MgCsRbBrCl3 [I4mm, tetragonal], +2% biaxial strain parallel to (001)
functional: PBEsol
energy relative to the unstrained cell: 3.063 meV/atom
mean in-plane stress, positive in tension: 0.828 GPa

WTaSi2 [Pm, monoclinic], fixed TaWAl2 cell
functional: HSE03
density of states within about 0.2 eV of the Fermi level: 0.547 states/eV per atom
mean Fermi velocity: 3.700 10⁵ m/s

V3TaC4 [Pm-3m, cubic]
functional: r²SCAN
volume: 10 Å³ per atom

Cd2PbO4 [C2/m]
functional: PBEsol
remark: without LO-TO splitting
top optical phonon: 557 cm⁻¹

Ga2CuCo [I-4m2, tetragonal]
functional: r²SCAN
energy of formation: -0.1 eV per atom

TiIr7 [Fm-3m], +2% biaxial strain in the (001) plane, other dimensions held
functional: GFN1-xTB (tight binding)
energy relative to the unstrained cell: 16.19 meV/atom
mean in-plane stress, positive in tension: 8.057 GPa

CdZnCo4Zr2Hf2 [C2, monoclinic]
functional: PBEsol
energy of formation: -0.3 eV per atom

MgTiO3 [C2/m], on the lattice of MgSiO3
functional: r²SCAN
mean distance to the nearest neighbour: 1.800 Å
mean distance from the Ti site to its 4 nearest neighbours: 1.783 Å

NiB4 [R-3m], +2% biaxial strain in the (0001) plane, other dimensions held
functional: MACE-MPA-0 (machine-learned potential)
remark: without LO-TO splitting
top optical phonon: 719 cm⁻¹

Ga6Si5 [R-3c, rhombohedral]
functional: r²SCAN
calculated band gap: 0.5 eV

Ga6Cu2YLa [Amm2, orthorhombic]
functional: HSE06
remark: without LO-TO splitting
top optical phonon: 253 cm⁻¹

Ga7NAs6 [R3m, rhombohedral], fixed Ga7NP6 cell
functional: HSE06
density of states within about 0.4 eV of the Fermi level: 0.026 states/eV per atom

AlHf4PC2 [P-6m2, hexagonal]
functional: PBEsol
energy of formation: -0.9 eV per atom

Co4Ca4BCSi2 [C2/m, monoclinic]
functional: N12
density of states within about 0.4 eV of the Fermi level: 0.493 states/eV per atom
energy of mixing from Ca2Co2CSi and Ca2Co2BSi in the Immm structure: 0.311 meV/atom

Ir3ZnGa2 [P4/mmm]
functional: r²SCAN
density of states within about 0.2 eV of the Fermi level: 0.162 states/eV per atom

Nb2TiN [P4/nmm, tetragonal]
functional: LDA
energy of formation: -1.0 eV per atom